rev-vdW-DF2//r2SCAN+rVV10 run on amorphous Si3N4 with surface densities of 4.3 NH2 and 4.3 NH per nm², reaction N-H* + GeCl4 → N-GeCl3* + HCl, 1.16 nm² cell (remark: r2SCAN+rVV10 missed its lab check on barriers; its edge-sharing tetrahedra may be unusually reactive; one patch of a glass that a learned potential made; the slab has a lower form) finished: transition-state energy (relative to the separated reactants) = -0.30 eV
HSE06-D3(BJ)//r2SCAN+rVV10 run on amorphous Al2O3 with 7.2 OH/nm², reaction O-H* + Mo(PhEt)2 → O-Mo(PhEt)(PhEt·H)* (Mo(PhEt)2 = bis(ethylbenzene)molybdenum) at a full inhibitor layer of butylphosphonic acid (bound by BuPO3H2 + OH* → PC4H10O3* + H2O; 5.4 per nm²), less one molecule per cell,, 1.11 nm² cell (remark: not checked against measurements; from a constrained structure, not a true saddle; one patch of a glass that a learned potential made; the reference layer relaxed to a lower form; the slab has a lower form) finished: transition-state energy (relative to the separated reactants) = 8.03 eV, shift of the transition-state energy by the inhibitor (inhibited less uninhibited surface, each at its best site) = 7.67 eV
optB88-vdW//r2SCAN+rVV10 run on clean W(110) surface, reaction HfCl4 → HfCl3* + Cl* at a full inhibitor layer of trichloro(propyl)silane (bound by Si(nPr)Cl3 → SiC3H7* + 3 Cl*; 1.3 per nm²), less one molecule per cell,, 1.48 nm² cell (remark: not checked against measurements) finished: transition-state energy (relative to the separated reactants) = -2.43 eV, activation barrier (from the adsorbed state) = 0.32 eV, shift of the transition-state energy by the inhibitor (inhibited less uninhibited surface, each at its best site) = 0.02 eV, reaction energy (from the separated reactants to the adsorbed products) = -2.72 eV
optB88-vdW//r2SCAN+rVV10 run on clean Cu(111) surface, reaction RuO4 → RuO3* + O* at a full inhibitor layer of (dimethylamino)dimethyl(octyl)silane (bound by SiMe2(nOct)(NMe2) → SiC12H28N* + ½ H2; 1.3 per nm²), less one molecule per cell,, 1.48 nm² cell (remark: not checked against measurements) finished: transition-state energy (relative to the separated reactants) = -2.27 eV, activation barrier (from the adsorbed state) = 0.79 eV, shift of the transition-state energy by the inhibitor (inhibited less uninhibited surface, each at its best site) = -0.37 eV, reaction energy (from the separated reactants to the adsorbed products) = -2.63 eV
optB88-vdW//r2SCAN+rVV10 run on clean Mo(110) surface, reaction ZnEt2 → C4H9Zn* + H* (by C-H scission; ZnEt2 = diethylzinc) at a full inhibitor layer of aniline (bound by aniline → C6H6N* + ½ H2; 2.6 per nm²), 1.54 nm² cell (remark: not checked against measurements; the inhibitors move aside, over an unknown barrier) finished: transition-state energy (relative to the separated reactants) = 1.68 eV, shift of the transition-state energy by the inhibitor (inhibited less uninhibited surface, each at its best site) = 3.08 eV, reaction energy (from the separated reactants to the adsorbed products) = 1.23 eV
r2SCAN+rVV10 run on amorphous MoO3, OH coverage 4.1 nm⁻² (native MoOx model), reaction Hf(NMe2)4 → Hf(NMe2)3* + NMe2* (Hf(NMe2)4 = tetrakis(dimethylamido)hafnium) at a full inhibitor layer of acetic acid (bound by AcOH + OH* → C2H3O2* + H2O; 4.1 per nm²), less one molecule per cell,, 1.46 nm² cell (remark: not checked against measurements; a structure isn't fully relaxed; from a constrained structure, not a true saddle; one patch of a glass that a learned potential made; the reference layer relaxed to a lower form) finished: transition-state energy (relative to the separated reactants) = -1.31 eV, shift of the transition-state energy by the inhibitor (inhibited less uninhibited surface, each at its best site) = -0.05 eV
rev-vdW-DF2 on r2SCAN+rVV10 geometries run on CH2-bridged OSG (SiCOH) with CH2 at 25% of the bridging sites (modeled as Si32C16O48H32), reaction Si-O + HCl → Si-Cl + H-O of one molecule with one Si-O bond, at one 1.63 Å bond picked for a low product, with the attacked Si bonded to 3 O and 1 C, and the leaving O to 2 Si at an angle of 148° to the bond (remark: barely checked against measurements; the glass is a bond-switching model; probably about 0.2 eV too low, to judge by coupled cluster on molecules) finished: transition-state energy (relative to the free gas and the empty glass) = 1.45 eV, activation barrier (from the molecule's lowest state beside the bond) = 1.56 eV
optB88-vdW//r2SCAN+rVV10 run on clean Ru(0001) surface, reaction [C6H17N2Si]* + HfCp(OMe)3 → OMe* + [C6H17N2Si]Hf(C5H5)(OMe)2* (HfCp(OMe)3 = (cyclopentadienyl)trimethoxohafnium) at a full inhibitor layer of bis(dimethylamino)dimethylsilane (bound by SiMe2(NMe2)2 → SiC6H17N2* + ½ H2; 1.9 per nm²), 1.57 nm² cell (remark: not checked against measurements; from a constrained structure, not a true saddle) finished: transition-state energy (relative to the separated reactants) = 1.91 eV, activation barrier (from the adsorbed state) = 2.82 eV
rev-vdW-DF2//r2SCAN+rVV10 run on amorphous HfO2 with 6.7 OH/nm², reaction [C2H5S]* + HfCl4 → Cl* + [C2H5S]HfCl3 at a full inhibitor layer of ethanethiol (bound by EtSH + OH* → C2H5S* + H2O; 3.3 per nm²), less one molecule per cell,, 1.19 nm² cell (remark: not checked against measurements; from a constrained structure, not a true saddle; one patch of a glass that a learned potential made; the true top may be higher) finished: transition-state energy (relative to the separated reactants) = -0.75 eV, activation barrier (from the adsorbed state) = 0.92 eV
r2SCAN+rVV10 run on Si44O66 model of amorphous SiOₓ with x = 1.5, reaction Si-Si + HF → Si-F + H-Si of one molecule with one Si-Si bond, mean over 3 typical bonds (remark: barely checked against measurements; the glass is a bond-switching model; probably about 0.2 eV too low, to judge by coupled cluster on molecules; at some sites a higher saddle may lie on the way) finished: transition-state energy (relative to the free gas and the empty glass) = 1.18 eV, activation barrier (from the molecule's lowest state beside the bond) = 1.28 eV
r2SCAN+rVV10 run on amorphous SiO2 with 4.1 OH per nm², reaction [C4H10O3P]* + Ru(dmbd)(CO)3 → [C4H10O3P]Ru(dmbd)(CO)2* + CO (Ru(dmbd)(CO)3 = tricarbonyl(2,3-dimethylbutadiene)ruthenium) at a full inhibitor layer of butylphosphonic acid (bound by BuPO3H2 + OH* → PC4H10O3* + H2O; 3.4 per nm²), less one molecule per cell,, 1.45 nm² cell (remark: not checked against measurements; a higher saddle may lie on the way; an unconfirmed saddle; one patch of a glass that a learned potential made; the reference layer relaxed to a lower form; the slab has a lower form) finished: transition-state energy (relative to the separated reactants) = 0.91 eV, activation barrier (from the adsorbed state) = 1.73 eV
optB88-vdW//r2SCAN+rVV10 run on wurtzite-type CoO(0001) surface with a bridging OH coverage of 5.7 nm⁻² (model of the native oxide of Co), reaction MoO2Cl2 → MoO2Cl* + Cl*, 1.40 nm² cell (remark: r2SCAN+rVV10 missed its lab check on barriers; other bonds change too; this method nearly closes the oxide's gap) finished: transition-state energy (relative to the separated reactants) = -2.27 eV
r2SCAN+rVV10 run on organosilica glass (SiCOH) with equimolar CH3 and Si (model composition Si22C22O33H66), reaction Si-CH3 + H2 → Si-H + CH4 of one molecule with one Si-CH3 bond, lowest found in a search over such bonds (remark: barely checked against measurements; the glass is a bond-switching model; probably about 0.2 eV too low, to judge by coupled cluster on molecules) finished: transition-state energy (relative to the free gas and the empty glass) = 2.77 eV
rev-vdW-DF2//r2SCAN+rVV10 run on bare TiN(100), reaction MoCl5 → MoCl4* + Cl* at a full inhibitor layer of pyrrole (bound by pyrrole → C4H4N* + ½ H2; 3.9 per nm²), less one molecule per cell,, 1.78 nm² cell (remark: not checked against measurements; from a constrained structure, not a true saddle; the inhibitors move aside, over an unknown barrier) finished: transition-state energy (relative to the separated reactants) = -2.33 eV, shift of the transition-state energy by the inhibitor (inhibited less uninhibited surface, each at its best site) = 2.50 eV
HSE06-D3(BJ)//r2SCAN+rVV10 run on non-crystalline Ta2O5 with 4.7 OH nm⁻², on which O-H* + MoO2Cl2 → O-MoO2Cl* + HCl has taken place, reaction MoO2Cl* + H2 → MoHOCl(OH)*, 1.27 nm² cell (remark: not checked against measurements; one patch of a glass that a learned potential made; the precursor's own reaction is doubtful; the reference surface relaxed to a lower form; the slab has a lower form) finished: transition-state energy (relative to the separated reactants) = 1.46 eV, reaction energy (from the separated reactants to the adsorbed products) = 0.15 eV
r2SCAN+rVV10 run on clean C54-TiSi2(001), reaction [C5H4N]* + Ru(tmm)(CO)3 → [C5H4N]Ru(tmm)(CO)2* + CO (Ru(tmm)(CO)3 = tricarbonyl(trimethylenemethane)ruthenium) at a full inhibitor layer of pyridine (bound by pyridine → C5H4N* + H*; 3.8 per nm²), less one molecule per cell,, 1.57 nm² cell (remark: not checked against measurements; a structure isn't fully relaxed; from a constrained structure, not a true saddle; the slab has a lower form; the true top may be higher) finished: transition-state energy (relative to the separated reactants) = 1.93 eV, activation barrier (from the adsorbed state) = 2.59 eV
optB88-vdW//r2SCAN+rVV10 run on amorphous InGaZnO4 with 6.9 OH/nm², reaction O-H* + HfCl4 → O-HfCl3* + HCl at a full inhibitor layer of aniline (bound by aniline + OH* → C6H6N* + H2O; 4.3 per nm²), less one molecule per cell,, 1.16 nm² cell (remark: not checked against measurements; from a constrained structure, not a true saddle; one patch of a glass that a learned potential made; the slab has a lower form) finished: transition-state energy (relative to the separated reactants) = -0.39 eV, activation barrier (from the adsorbed state) = 0.93 eV, shift of the transition-state energy by the inhibitor (inhibited less uninhibited surface, each at its best site) = 1.27 eV
rev-vdW-DF2 on r2SCAN+rVV10 geometries run on hydrogen-free a-SiOC containing 9 at.% carbon (Si42C10O64 cell), reaction Si-O + HCl → Si-Cl + H-O of one molecule with one Si-O bond, at one 1.66 Å bond picked as typical, with the attacked Si bonded to 3 O and 1 C, and the leaving O to 2 Si at an angle of 129° to the bond (remark: barely checked against measurements; the glass is a bond-switching model; probably about 0.2 eV too low, to judge by coupled cluster on molecules) finished: transition-state energy (relative to the free gas and the empty glass) = 1.77 eV, activation barrier (from the molecule's lowest state beside the bond) = 2.17 eV
optB88-vdW//r2SCAN+rVV10 run on clean Pt(111) surface, reaction MoCp2H2 → C10H11Mo* + H* (by C-H scission; MoCp2H2 = bis(cyclopentadienyl)dihydridomolybdenum), 1.07 nm² cell (remark: r2SCAN+rVV10 missed its lab check on barriers; its electronic state is in doubt) finished: transition-state energy (relative to the separated reactants) = -2.11 eV
rev-vdW-DF2 on r2SCAN+rVV10 geometries run on amorphous-phase Hf2Si2O5N2, reaction Si-N + NH3 → Si-NH2 + H-N of one molecule with one Si-N bond, at one 1.78 Å bond picked for a low transition state and for a low product, with the attacked Si bonded to 3 O and 1 N, and the leaving N to 3 Si at angles of 116° and 120° to the bond (remark: barely checked against measurements; a learned potential made the glass; probably about 0.2 eV too low, to judge by coupled cluster on molecules; the search is unsure in glasses with a metal) finished: transition-state energy (relative to the free gas and the empty glass) = 0.26 eV, activation barrier (from the molecule's lowest state beside the bond) = 0.26 eV
r2SCAN+rVV10 run on amorphous TiO2 with 4.1 OH/nm², reaction O-H* + Hf(NMe2)4 → O-Hf(NMe2)3* + HNMe2 (Hf(NMe2)4 = tetrakis(dimethylamido)hafnium) at a full inhibitor layer of bis(dimethylamino)dimethylsilane (bound by SiMe2(NMe2)2 + H* → SiC4H12N* + C2H7N; 2.0 per nm²), 1.46 nm² cell (remark: not checked against measurements; from a constrained structure, not a true saddle; one patch of a glass that a learned potential made; the true top may be higher) finished: transition-state energy (relative to the separated reactants) = -0.19 eV, activation barrier (from the adsorbed state) = 0.68 eV, shift of the transition-state energy by the inhibitor (inhibited less uninhibited surface, each at its best site) = 1.99 eV
rev-vdW-DF2//r2SCAN+rVV10 run on hydroxylated monoclinic ZrO2(-111) with 4.5 bridging OH nm⁻², reaction O-H* + Hf(NMe2)4 → O-Hf(NMe2)3* + HNMe2 (Hf(NMe2)4 = tetrakis(dimethylamido)hafnium) at a full inhibitor layer of aniline (bound by aniline + OH* → C6H6N* + H2O; 2.3 per nm²), less one molecule per cell,, 1.33 nm² cell (remark: not checked against measurements; other bonds change too) finished: transition-state energy (relative to the separated reactants) = -1.55 eV, shift of the transition-state energy by the inhibitor (inhibited less uninhibited surface, each at its best site) = 0.33 eV, reaction energy (from the separated reactants to the adsorbed products) = -1.58 eV, reaction energy (from the separated reactants to the separated products) = -1.91 eV